r2SCAN+rVV10//rev-vdW-DF2 predicts that Al–I scission in adsorbed Al(CH3CH(CH2)CH3)3I yielding surface-bound Al(CH3CH(CH2)CH3)3 and I fragments on Al/Sc-terminated Al3Sc(111) (remark: the same calculation in rev-vdW-DF2 missed its lab check; an adsorbate has partly split) has an activation barrier from the adsorbed reactant of 0.21 eV.
DD-PBE0 on HSE06 geometries predicts that the vacancy–Ti complex (VO–TiHf) in monoclinic hafnium dioxide (charge +1, spin 1/2, on the O site with 3 Hf at a mean 2.08 Å, about C1 symmetry, nucleus: Hf with 7 O at 2.06 to 2.27 Å, 3.32 Å from the atom with the most spin) has a net spin on the atom (in its Voronoi cell) of 0.003 electrons.
r2SCAN+rVV10 gives w-Al0.67Sc0.33N:(Be,O) with Be substituting 8.33% of cations and O substituting 8.33% of anions (fully relaxed, single Al28Sc16Be4N44O4 SQS) a static permittivity perpendicular to c (at fixed strain) of 9.44 and a static permittivity along c (at fixed strain) of 14.39.
RPBE//rev-vdW-DF2 predicts that the reaction CH2CHCHC* → CHCHCHC* + H* on Si-terminated C49-TiSi2(021) (axes a < c < b) (remark: not checked against measurements) has a reaction energy (each species adsorbed separately) of 0.24 eV.
PBEsol + dilute-defect thermodynamics predicts that V vacancy in VSi2 (P6222) (remark: not checked against measurements) has an effective formation energy at low temperature (stoichiometric crystal) of 2.13 eV.
transition-state theory on HSE06-D3(BJ)//r2SCAN+rVV10 predicts that the reaction C5H7O2* + H2O → Hacac + OH* at a full inhibitor layer of acetylacetone (enol) (bound by Hacac + OH* → C5H7O2* + H2O; 2.8 per nm²) on wurtzite CoO(0001) with 5.7 bridging OH per nm² (a model of cobalt's native oxide) (1.40 nm² cell, gas at 10 Pa) (remark: r2SCAN+rVV10 missed its lab check on layers' densities and losses; a higher saddle may lie on the way; a lower path may exist; includes a rearrangement of the surface; the saddle may be that of another motion) has a Arrhenius activation energy of the reaction from the adsorbed state (250 °C) of 1.63 eV and a log10 of the rate constant of the reaction from the adsorbed state in s⁻¹ (250 °C) of -2.0.
HSE06 on r2SCAN geometries predicts that an In atom (neighbours O at 2.11, 2.16, 2.18, 2.20, 2.24 and 2.28 Å; nearest metal Ga at 2.95 Å; 4.35 Å from the defect) at an O vacancy (charge +1; the missing O was bonded to 3 Ga; nearest metals Ga at 1.8 Å, Ga at 2.3 Å, Ga at 2.7 Å, Ga at 2.9 Å and Ga at 3.0 Å) in amorphous In-Ga-O with In:Ga = 1:2 (remark: not checked against measurements; a learned potential made the glass; it may ionize in a larger cell; this method's Ga and In couplings were 30 to 70% too small in two measured radicals; the isotropic part lacks core polarization; this form is never the stable one in HSE06) has an isotropic ¹¹⁵In hyperfine coupling of 73.5 MHz, a principal ¹¹⁵In hyperfine value (smallest in size) of 73.1 MHz, a principal ¹¹⁵In hyperfine value (middle in size) of 73.2 MHz and a principal ¹¹⁵In hyperfine value (largest in size) of 74.2 MHz.
r2SCAN+rVV10 predicts that the reaction [C6H5S]* + HfCl4 → Cl* + [C6H5S]HfCl3 at a full inhibitor layer of benzenethiol (bound by PhSH + NH2* → C6H5S* + NH3; 3.4 per nm²) on amorphous Si3N4 with 4.3 NH2 and 4.3 NH per nm² (1.16 nm² cell) (remark: one patch of a glass that a learned potential made; the slab has a lower form) has a reacting Hf-S distance at the transition state of 2.58 Å, a reacting Cl-Si distance at the transition state of 2.56 Å, a reacting Hf-Cl distance at the transition state of 2.57 Å and a reacting S-Si distance at the transition state of 2.92 Å.
harmonic transition-state theory on rev-vdW-DF2 gives the reaction Rh(C2H4)2(acac)* → Rh(CH3C(O)CHC(CH2)O)(C2H4)2* + H* on Rh(211) (acac: acetylacetonate) (remark: this method missed its lab check on barriers) a log10 of the forward rate constant in s⁻¹ (200 °C) of 9.8, a log10 of the forward rate constant in s⁻¹ (300 °C) of 10.3, a log10 of the forward rate constant in s⁻¹ (400 °C) of 10.6, a log10 of the backward rate constant in s⁻¹ (300 °C, per site at unit coverages) of -3.4 and a log10 of the reaction probability per collision from the gas (300 °C) of 0.0.
ωB97M-V//ωB97X-D3(BJ) gives the gas-phase dissociative ionization e⁻ + ZnCl2(PH3) → ZnCl2 + PH3⁺ + 2 e⁻ (remark: not checked against measurements) a thermochemical threshold energy at 0 K of 10.22 eV.
PBEsol on HSE06 geometries gives a vacancy of Si in 3C-SiC (F-43m) (3C polytype, charge -1, spin 3/2, about Td symmetry) (remark: such values missed their lab check; not corrected for spin contamination; values under 150 MHz may be the supercell's) a zero-field splitting D (spin-spin part only) of 0.00 MHz and a size of the zero-field splitting E (spin-spin part only) of 0.00 MHz.
GGA-PBEsol predicts that InPd3 (Pm-3m, No. 221) (structure optimized with r2SCAN) has a mean Fermi velocity of 5.30 ×10⁵ m/s.
LDA predicts that Zn/Hf co-substituted wurtzite AlN with cation-site fractions of 16.7% Zn and 16.7% Hf ((0001) growth plane, +2% biaxial strain, disorder represented by a single quasi-random Al32Zn8Hf8N48 supercell) (remark: the same calculation in r2SCAN+rVV10 missed its lab check) has an optical permittivity perpendicular to c of 5.50 and an optical permittivity along c of 5.78.
LAK on r2SCAN geometries predicts that an O atom (bonded to 4 In; 2.60 Å from the defect) at an O vacancy holding one H (charge +1; as H on metal; the missing O was bonded to 4 In; nearest metals In at 2.2 Å, In at 2.2 Å, In at 2.5 Å, In at 3.1 Å and Zn at 3.4 Å) in a-InGaZnO (In:Ga:Zn = 10:1:1) (remark: such values missed their lab check; a learned potential made the glass; the sign means little, as η is near 1) has a quadrupole coupling C_Q of ¹⁷O of -1.18 MHz.
scalar-relativistic CCSD(T) predicts that the isolated neutral Sr–Mo diatomic system (lowest-energy electronic solution found, head-on encounter, energy as E_CM) (remark: not checked against measurements) has a distance of closest approach (at 10 eV) of 1.692 Å, a distance of closest approach (at 30 eV) of 1.442 Å, a distance of closest approach (at 100 eV) of 1.158 Å, a distance of closest approach (at 300 eV) of 0.910 Å, a distance of closest approach (at 1000 eV) of 0.652 Å and a distance of closest approach (at 3000 eV) of 0.4659 Å.
HISS gives N_O with added H near the a-HfO2/a-InGaZn4O7 interface (6.7 angstroms inside the InGaZn4O7 (amorphous) from interface 1) (remark: one site in one model; not checked against measurements) a binding energy (positive if bound) relative to a free H atom (charge 0 before and after) of 4.42 eV and a binding energy (positive if bound) relative to a free H atom (Fermi level at the CBM of amorphous InGaZn4O7) of 3.17 eV.
PBE0-D3(BJ)//ωB97X-D3(BJ) gives the gas-phase dissociative ionization e⁻ + Ir(PMe3) → Ir + PMe3⁺ + 2 e⁻ (remark: not checked against measurements; includes a large, rough spin-orbit shift) a thermochemical threshold energy at 0 K of 10.30 eV.
HSE06 on r2SCAN geometries predicts that an In atom (bonded to 6 O; 3.14 Å from the defect) at interstitial H (charge -1; as a hydroxyl; nearest metals Ga at 2.5 Å, In at 2.7 Å, Ga at 2.8 Å, In at 3.1 Å and Ga at 3.3 Å) in amorphous In-Ga-O with In:Ga = 1:1 (remark: such values missed their lab check, which had only other elements; a learned potential made the glass; it may ionize in a larger cell; metals trap two of the electrons, and in HSE06 such forms are almost never as stable as charge +1; includes a lasting rearrangement of the glass) has a quadrupole coupling C_Q of ¹¹⁵In of 254 MHz.
r2SCAN+rVV10 predicts that a 6-layer stack of WSe2 in AbA BcB CaC AbA BcB CaC stacking (sites lettered from the bottom, anions in capitals) (remark: not checked against measurements) has a theoretical band gap of 1.16 eV.
r²SCAN predicts that interstitial H in amorphous In-Ga-O with an In/Ga atomic ratio of 1/5 (-1 charge state, Ga–OH–In hydroxyl, d(Ga–O) = 1.98 Å, d(In–O) = 2.11 Å, d(H···O) = 1.7 Å to the next O) (remark: a learned potential made the glass; this method's wavenumbers just missed their lab check) has a harmonic O-H stretch wavenumber of 3303 cm-1, a O-H bond length of 0.984 Å and a Bader charge of H of 0.61 e.
a collision-limit estimate on r2SCAN-D4//PBE0-D3(BJ) gives the gas-phase reaction [Ba(OEt)2]2 → 2 Ba(OEt)2 (remark: not checked against measurements) a log10 of an upper bound on the high-pressure rate constant in s⁻¹ (200 °C) of -1.6, a log10 of an upper bound on the high-pressure rate constant in s⁻¹ (300 °C) of 2.2 and a log10 of an upper bound on the high-pressure rate constant in s⁻¹ (400 °C) of 5.0.
ωB97M-V/SMD//B3LYP-D4 with no outer waters predicts that aqueous [ZnF2(OH)(H2O)]⁻ (tetrahedral, singlet) has a lowest Wiberg bond order from Zn to F of 0.16, a highest Wiberg bond order from Zn to F of 0.17, a Wiberg bond order from Zn to hydroxide of 0.24 and a Wiberg bond order from Zn to water of 0.10.
RPBE//r2SCAN+rVV10 predicts that the ligand transfer F* + Hacac → acac* + HF, which hands acac to a top Zr atom (originally bonded to 6 F) on (-111) face of β-ZrF4 (1.80 nm² supercell) (remark: not checked against measurements) has an adsorption energy before reaction (negative if bound) of -0.13 eV, a reaction energy (from the separated reactants to the separated products) of 0.27 eV, a reaction energy (from the separated reactants to the adsorbed products, before desorption) of 0.86 eV and a desorption energy of the gaseous product of -0.59 eV.
r2SCAN+rVV10 gives a free-standing HfO2 slab (parent phase: monoclinic P21/c, orientation: (001), cation layers: 6) (2×1 cell, bare, doped with 2 Gd for Hf and 1 O vacancy per 53 Å² cell, dopants in the second cation layer) (remark: not checked against measurements; includes a move of the O vacancy to the surface) a mean effective coordination number of Gd of 5.95, a mean bond length of Gd of 2.261 Å, a mean Bader charge of Gd of 2.09 e, a shortest distance from Gd to Gd of 3.41 Å, a shortest distance from Gd to O vacancy of 3.93 Å and a mean change in the bond vectors far from the dopants of 0.04 Å.